First-principles data

When P4/n SrBr2(001) on I-42d AgAlS2(101) is calculated with r2SCAN+rVV10, the work of separation is 0.59 J/m², the shortest distance across is 2.38 Å and the interface dipole is -0.71 eV.
We ran r2SCAN+rVV10 on a film of Ag (111) on β-gallia-structured Ga2O3 (010) (remark: this method failed a lab check: a work of adhesion's change between two substrates) and found that its work of separation is 1.19 J/m², its work of adhesion (at most twice the metal's surface energy) is 1.19 J/m² and its contact angle is 92 degrees.
We ran r2SCAN+rVV10 on a film of Co (0001) on β-gallia-structured Ga2O3 (100) (remark: this method failed a lab check: a work of adhesion's change between two substrates) and found that its work of separation is 1.02 J/m², its work of adhesion (at most twice the metal's surface energy) is 1.02 J/m² and its contact angle is 127 degrees.
We ran r2SCAN with HSE06 band edges on NiAs on AlGaN2(000-1) (remark: this method failed its lab check) and found that its electron barrier is 2.86 eV and its hole barrier is 1.32 eV.
When bcc W (110) on top of ZnSiAs2 (110) is calculated with r2SCAN+rVV10 with HSE06 band edges (remark: this method failed a lab check: a barrier's change between two metals on one substrate), the electron barrier is 0.73 eV and the hole barrier is 0.97 eV.
We ran r2SCAN+rVV10 on Tb (0001) grown on WSe2 (0001) and found that its shortest distance across is 2.85 Å and its interface dipole is -0.93 eV.
When Al0.6875Ga0.3125As/GaAs on Al0.6875Ga0.3125As(001) is calculated with HSE06 + spin-orbit coupling, the electron barrier from the first layer into the second is -0.276 eV, the hole barrier from the first layer into the second is -0.411 eV, the computed first layer's gap is 1.968 eV and the computed second layer's gap is 1.281 eV.
When the Ca3WO6 (001)/AlGaN2 (010) [wurtzite (10-10)] interface is calculated with r2SCAN+rVV10 with HSE06 band edges, the valence offset (film less substrate) is -1.52 eV and the conduction offset (film less substrate) is -1.29 eV.